Formula	Case	Theory	Remark	Initial-state O 1s binding-energy shift (relative to its element's mean in the defect-free film) [eV]	Initial-state O 1s binding-energy shift (relative to the same atom without the defect) [eV]
amorphous In-Zn mixed oxide with a molar In-to-Zn ratio of 2:1	O atom (bonded to 3 In; 2.74 Å from the defect) at interstitial H (charge +1; as a hydroxyl; nearest metals In at 2.6 Å, In at 2.6 Å, In at 2.6 Å, In at 2.7 Å and Zn at 2.8 Å)	r2SCAN meta-GGA	not checked against measurements; a learned potential made the glass; includes a lasting rearrangement of the glass; without the cell's charged background, about 0.2 eV higher per unit of positive charge; with the core hole its sign may differ	-0.12	-0.24
amorphous Ga-Zn mixed oxide with a molar Ga-to-Zn ratio of 5:1	O atom (bonded to 1 Ga and 2 Zn; 3.26 Å from the defect) at an O vacancy with one H 2.4 Å away (charge -1; as H on metal; the missing O was bonded to 2 Ga and 1 Zn; the metals nearest to the vacant site are Ga at 1.5 Å, Zn at 1.7 Å, Ga at 2.1 Å, Ga at 2.6 Å and Ga at 2.9 Å)	r2SCAN meta-GGA	not checked against measurements; a learned potential made the glass; metals trap two of the electrons; without the cell's charged background, about 0.2 eV higher per unit of positive charge; with the core hole its sign may differ	-0.73	-0.12
amorphous In-Zn mixed oxide with a molar In-to-Zn ratio of 1:5	O atom (bonded to 1 In and 3 Zn; 3.47 Å from the defect) at interstitial H (charge +1; as a hydroxyl; nearest metals Zn at 2.4 Å, Zn at 2.4 Å, Zn at 2.5 Å, Zn at 2.6 Å and Zn at 2.7 Å)	r2SCAN meta-GGA	not checked against measurements; a learned potential made the glass; includes a lasting rearrangement of the glass; without the cell's charged background, about 0.2 eV higher per unit of positive charge; with the core hole its sign may differ	0.37	0.40
amorphous In-Ga-Zn oxide (In:Ga:Zn = 3:1:1)	O atom (bonded to 1 In and 2 Zn; 2.65 Å from the defect) at an O vacancy holding one H (charge -1; as H on metal; the missing O was bonded to 3 In and 1 Zn; nearest metals In at 2.0 Å, Zn at 2.2 Å, In at 2.3 Å, In at 2.3 Å and Ga at 3.0 Å)	r2SCAN meta-GGA	not checked against measurements; a learned potential made the glass; it may ionize in a larger cell; metals trap two of the electrons, and in HSE06 such forms are almost never as stable as charge +1; includes a lasting rearrangement of the glass; without the cell's charged background, about 0.2 eV higher per unit of positive charge; with the core hole its sign may differ	-0.12	0.21
amorphous 4:1:1 indium-gallium-zinc oxide	O atom (bonded to 2 In, 1 Ga and 1 Zn; 2.48 Å from the defect) at interstitial H (charge -1; as H on metal; nearest metals Ga at 1.6 Å, Zn at 1.8 Å, In at 2.5 Å, Zn at 2.7 Å and Ga at 3.1 Å)	r2SCAN meta-GGA	not checked against measurements; a learned potential made the glass; usually not the lowest form at this charge; includes a lasting rearrangement of the glass; without the cell's charged background, about 0.2 eV higher per unit of positive charge; with the core hole its sign may differ	0.20	-0.10
amorphous In-Ga mixed oxide with a molar In-to-Ga ratio of 1:5	O atom (bonded to 3 Ga; 2.72 Å from the defect) at interstitial H (charge -1; as H on metal; nearest metals Ga at 1.5 Å, Ga at 2.2 Å, Ga at 2.6 Å, Ga at 3.2 Å and Ga at 3.3 Å)	r2SCAN meta-GGA	not checked against measurements; a learned potential made the glass; usually not the lowest form at this charge; without the cell's charged background, about 0.2 eV higher per unit of positive charge; with the core hole its sign may differ	-0.13	-0.19
amorphous In-Zn oxide (In:Zn = 1:2)	O atom (bonded to 2 In and 2 Zn; to 2 In and 1 Zn without the defect; 3.24 Å from the defect) at interstitial H (charge -1; as a hydroxyl; nearest metals Zn at 2.5 Å, Zn at 2.7 Å, In at 2.8 Å, Zn at 2.8 Å and In at 3.1 Å)	r2SCAN meta-GGA	not checked against measurements; a learned potential made the glass; it may ionize in a larger cell; metals trap two of the electrons, and in HSE06 such forms are almost never as stable as charge +1; includes a lasting rearrangement of the glass; without the cell's charged background, about 0.2 eV higher per unit of positive charge; with the core hole its sign may differ	-0.15	0.10
amorphous In-Zn oxide (In:Zn = 1:3)	O atom (bonded to 2 In and 2 Zn; 3.89 Å from the defect) at an O vacancy holding two H (charge +2; as one H on metal and a hydroxyl; the missing O was bonded to 3 In and 1 Zn; nearest metals Zn at 1.7 Å, In at 2.0 Å, In at 2.6 Å, In at 3.0 Å and In at 3.6 Å)	r2SCAN meta-GGA	not checked against measurements; a learned potential made the glass; without the cell's charged background, about 0.2 eV higher per unit of positive charge; with the core hole its sign may differ	0.10	-0.06